Compound, System, Theory, Remark, Segregation energy from a substitutional site in bulk Mo (negative if bound) [eV]
Ti solute at the Σ9(114)[1-10] STGB in bcc Mo, "solute swapped for a Mo atom 2.9 Å from the plane of the boundary, one per 0.84 nm² of boundary area", r2SCAN meta-GGA, this method missed its lab check, 0.09